Computed values

Crystal & Functional & Remark & Result \\
\hline
Fm-3m Pt(100) on Immm V3B4(001), fit 3 & r2SCAN+rVV10 & - & work of separation 5.47 J/m²; shortest distance across 2.30 Å; contact potential 1.71 eV \\
GaSb₀.₆₈₇₅As₀.₃₁₂₅–AlSb₀.₅₆₂₅As₀.₄₃₇₅ heterointerface, coherently strained to (001)-oriented InP & HSE06+SOC & - & electron barrier from the first layer into the second 0.250 eV; hole barrier from the first layer into the second 0.578 eV; calculated first layer's gap 0.652 eV; calculated second layer's gap 1.48 eV \\
cubic ZnGa₂O₄(100) deposited on tetragonal Ba₃TiS₅(001) & r2SCAN+rVV10 with HSE06 band edges & - & valence offset (film less substrate) -3.27 eV; conduction offset (film less substrate) -1.05 eV \\
tetragonal Sn(110)/cubic SrO(100) contact & r2SCAN+rVV10 with HSE06 band edges & this method failed a lab check: a barrier's change between two metals on one substrate & electron barrier 2.53 eV; hole barrier 2.25 eV \\